Compound & Space group & Theory & Mean atomic volume [Å3/atom] \\
\hline
LaAuZnGe & Cmcm & DFT (r2SCAN) & 22 \\